HSE06 on r2SCAN+rVV10 geometries gives m-HfO2 (space group P21/c) with substitutional La at 6.25% and Sc at 6.25% of cation sites plus charge-compensating vacancies at 3.12% of O sites (unstressed, disorder represented by a single Hf28La2Sc2O62 quasirandom cell) (remark: not checked against measurements) a ΔE vs. Pca2_1 of -50.8 meV per formula unit.
r2SCAN-D4//ωB97X-D3(BJ) predicts that the gas-phase dissociation SiMe3(Me-amd) → SiMe2(Me-amd) + CH3 (Me-amd: N,N'-dimethylacetamidinato) (remark: not checked against measurements) has an energy required to break the bond at T = 0 K of 3.28 eV.
r2SCAN+rVV10 gives a 3-atom Pt cluster on W(110) (lowest heaped or upright form) a d_min(Pt-Pt) in the cluster of 2.50 Å, a distance to the nearest surface W atom of 2.51 Å, a cluster net charge from Bader analysis of -1.71 e, a Hirshfeld net spin population N↑ − N↓ of the cluster of 0.0 Bohr magnetons and an E_adh, frozen free-cluster reference (positive = bound) of 11.42 eV.
r2SCAN-D4//ωB97X-D3(BJ) predicts that the gas-phase dissociative ionization e⁻ + BCl2(Me-amd) → BCl2⁺ + Me-amd + 2 e⁻ (Me-amd: N,N'-dimethylacetamidinato) (remark: not checked against measurements) has a thermochemical threshold at 0 K of 12.41 eV.
r2SCAN meta-GGA predicts that the Ir/TaN/Ir via interface, fcc Ir(111) on both sides, with 15 atomic planes of Ta-terminated rock-salt TaN(111) (layers given from bottom to top, coincidence supercell of 4:3:4 surface cells, strain ≤ 0.7%, close-packed directions rotated by 30° then 30° from one crystal to the next, both leads in the same orientation) (remark: an idealized interface; a lower structure may exist) has a spacing between the last plane of the lower Ir and the terminal TaN plane of 2.22 Å, a minimum Ir-N distance at the interface between the lower Ir and the TaN of 3.57 Å and a minimum Ir-Ta distance at the interface between the lower Ir and the TaN of 2.47 Å.
r2SCAN+rVV10//rev-vdW-DF2 predicts that rock-salt ZrN (Fm-3m, cubic) (remark: not checked against measurements) has a formation energy per atom of -2.03 eV/atom. In experiments on it, the formation enthalpy is -365.5 kJ/mol (298 K).
r2SCAN + SOC gives MnP-type ZrTe (Pnma) (r2SCAN structure, axes b < c < a) a ballistic conductance per unit area across the (111) plane of 0.190 ×10¹⁵ S/m².
HSE06 hybrid DFT gives a Hf atom (bonded to 7 O at 1.99 to 2.83 Å; 2.9 Å into the amorphous HfO2 from the interface) in a stack of HfO2-covered, gallium-terminated GaAs(001) (remark: one small model of the interface) a Hf IAO charge (ground state) of 1.51 e.